Simulation summary

zinc blende AlN with Ca on 25% of the cation sites and Ta on 12.5% of the cation sites, stress-free, one quasi-random Al30Ca12Ta6N48 cell by r²SCAN+rVV10 -> cell volume per cation 24.69 Å^3
Ge-doped antipolar orthorhombic Pbca Hf0.5Zr0.5O2 with 6.25% of the cation sites occupied by Ge, epitaxial constraint: polar phase (001), biaxial strain +1%, orientation of lowest energy for this phase, 1 SQS, Hf15Zr15Ge2O64 by r²SCAN+rVV10 -> cell volume per cation 33.43 Å^3, in-plane film stress, averaged over the two in-plane directions (tensile > 0) 5.4 GPa